First-principles data

According to r²SCAN, MgAg$_{2}$Sb [P4/mmm] has a density of states at the Fermi energy including spin-orbit interaction of 0.22 per eV per atom.

According to r²SCAN+rVV10, BaPdSnBi [Cmcm] has a density of states at the Fermi energy including spin-orbit interaction of 0.37 per eV per atom.

According to r²SCAN, SrMg2Au3 [Cmcm] has a density of states at the Fermi energy including spin-orbit interaction of 0.40 per eV per atom.

At the r²SCAN level, La$_{4}$Pd$_{3}$Au [Pmm2] shows a density of states at the Fermi energy including spin-orbit interaction of 0.79 per eV per atom.

According to r²SCAN, HfZrRh2 [Amm2] has a density of states at the Fermi energy including spin-orbit interaction of 0.62 per eV per atom and an atomization energy per atom with SOC of 6.41 eV per atom.

At the r²SCAN level, Zr$_{6}$AuC$_{4}$ [Cmcm] shows a density of states at the Fermi energy including spin-orbit interaction of 0.35 per eV per atom.

According to r²SCAN, CaZn$_{2}$Sn$_{2}$ [P2$_{1}$/m] has a density of states at the Fermi energy including spin-orbit interaction of 0.15 per eV per atom.

At the r²SCAN level, La$_{2}$RhCu$_{3}$Sb$_{4}$ [P$\bar{4}$m2] shows a density of states at the Fermi energy including spin-orbit interaction of 0.49 per eV per atom.